Simulation summary

Ag4TiTe4 [I-42m, #121] | HSE06 hybrid DFT | computed minimum direct energy gap 1.851 eV
K2Na2SiO4 [C2/m, #12] | DFT (PBEsol) (remark: doubtful) | mean clamped-ion dielectric constant 4.135 | polarization-averaged long-wavelength refractive index 2.034
Hf3Ru2Ga [P4/mmm, #123] | optB88-vdW | density of states within about 0.4 eV of the Fermi energy 0.628 states/eV per atom
Y4SiSeS2 [P2/m] | HSE06 hybrid DFT | computed band gap 0.00 eV
Sc2AlO [P6_3/mmc, #194] | r2SCAN meta-GGA | theoretical density 3.530 g/cm3 | average distance from each atom to its closest neighbor 2.403 Å | lattice parameter a 3.190 Å | cell parameter along the c axis 14.18 Å | mean O-site bond distance (CN = 6) 2.221 Å
TiSi2C3 [P3m1, #156], at a pressure of 15 GPa | DFT (PBEsol) (remark: without LO-TO splitting) | highest-frequency Γ mode without LO–TO splitting 937 cm^-1
Au2In2B [Immm] | PET-MAD-S 1.6 (machine-learned potential) (remark: without LO-TO splitting) | highest-frequency Γ mode without LO–TO splitting 524 cm^-1
AgIr2Sn2 [P-3m1, #164] | HSE06 hybrid DFT | ΔH_f -0.10 eV per atom
AcSCl [F-43m, #216], under biaxial strain of -0.5% in the (111) plane | r2SCAN meta-GGA (remark: without LO-TO splitting) | highest-frequency Γ mode without LO–TO splitting 223 cm^-1
Mg2Pb3 [R-3m, #166], under +3.6% shear between [0001] and [11-20] | WC | computed band gap 0.00 eV
Be2SnGeAs4 [I-4, #82], under biaxial strain of +2% in the (001) plane | DFT (PBEsol) | volume 21.2 A^3/atom
Rb2PdCdHgCl8 [Cm, #8] | r2SCAN meta-GGA | mean clamped-ion dielectric constant 3.225 | polarization-averaged long-wavelength refractive index 1.796
Cs2SeCl4Br2 [I4/mmm, #139], under biaxial strain of -1.5% in the (001) plane | r2SCAN meta-GGA | static k value 6.9
iron distannide [P4/mmm, #123] | r2SCAN meta-GGA | magnetic moment per atom 0.70 μB/atom
Au2CdSiS4 [I-42m, #121] | r²SCAN+SOC | electron band mass 0.11 m_e
KRhTeSe [R3m] | RS-DDH | computed band gap 1.31 eV